Computed values

Formula; Symmetry; Functional; Remark; Result
orthorhombic Nb₂C(100) with an orthorhombic SrSn(010) overlayer; -; r2SCAN+rVV10; -; "ideal work of separation 2.06 J m-2; minimum atom–atom distance between film and substrate 2.83 angstrom; Φ(SrSn) − Φ(Nb₂C) -1.31 eV"
tetragonal MgF₂(100) with a cubic CdF₂(110) overlayer, coincidence cell 2; -; r2SCAN+rVV10; -; "ideal work of separation 0.721 J m-2; minimum atom–atom distance between film and substrate 1.92 angstrom; interface dipole -1.72 eV"
Re(0001)/Ga-terminated 211 MAX-structured Ti₂GaC(0001) interface; -; r2SCAN+rVV10; -; "ideal work of separation 4.03 J m-2; adhesion energy Wad (capped at twice the metal's surface energy) 4.03 J m-2; angle of contact 75.0 degrees; film–substrate separation 2.18 angstrom"
tetragonal CdZnTe₂(100) [zincblende (110)] with an orthorhombic AuSn₄(010) overlayer; -; r2SCAN+rVV10; -; "minimum atom–atom distance between film and substrate 2.86 angstrom; interface dipole -0.331 eV"
Rh(111)/zircon-structured ZrSiO₄(101) interface; -; r2SCAN+rVV10; -; film–substrate separation 2.22 angstrom
Fm-3m TaN(100) on Pnma CaZrO3(100); -; r2SCAN+rVV10; this method failed a lab check: work of separation; ideal work of separation 2.38 J m-2
tetragonal LaYScAlO₆; P4₂/n; r²SCAN; -; formation energy per atom -3.69 eV atom⁻¹
tetragonal Sr₃SiO₅(100) with a cubic BaTe(100) overlayer; -; r2SCAN+rVV10; -; "ideal work of separation 0.639 J m-2; minimum atom–atom distance between film and substrate 2.69 angstrom; interface dipole 2.34 eV"
cubic LaAlO₃(110) with a cubic KCl(110) overlayer; -; r2SCAN+rVV10 with HSE06 band edges; -; "ΔEv (KCl relative to LaAlO₃) -1.47 eV; ΔEc (KCl relative to LaAlO₃) 0.257 eV"
P4/nmm ZrSiS(001) on P63mc AlN(10-10); -; r2SCAN+rVV10; -; "minimum atom–atom distance between film and substrate 2.41 angstrom; interface dipole -0.108 eV"
tetragonal MgPd₁₁P₂(001) slab; P4/mmm; r²SCAN; -; surface formation energy 1.45 J m-2
Ba2SrWO6; C2/m; r²SCAN; -; incompressibility 114 GPa